| compound | system | functional | remark | lower limit of log10 of the uptake rate on TiN(100) over that on SiO2 (150 °C) | lower limit of log10 of the uptake rate on TiN(100) over that on SiO2 (250 °C) | lower limit of log10 of the uptake rate on TiN(100) over that on SiO2 (350 °C) | upper limit of log10 of the uptake rate on TiN(100) over that on SiO2 (150 °C) | upper limit of log10 of the uptake rate on TiN(100) over that on SiO2 (250 °C) | upper limit of log10 of the uptake rate on TiN(100) over that on SiO2 (350 °C) |
|---|---|---|---|---|---|---|---|---|---|
| adsorbate-free TiN(100) paired with non-crystalline SiO₂ bearing 4.1 OH per square nanometre | initial uptake of Mo(C6H6)2 after the inhibitor butanethiol (100 Pa; a layer with a one-molecule gap in each cell wherever it stays), precursor at 10 Pa | transition-state theory on r²SCAN+rVV10 (no better than guessing on published processes) | this method missed its lab check on sticking probabilities; first steps on ideal surfaces, not a film's selectivity; one patch of a glass that a learned potential made; the limits are for a further step that takes 1 s or no time; the slab has a lower form; this approach missed its lab check on selectivity; uptake on SiO2 may be too low; uptake on TiN(100) is rough | -34.4 | -27.7 | -23.2 | -31.4 | -22.7 | -16.8 |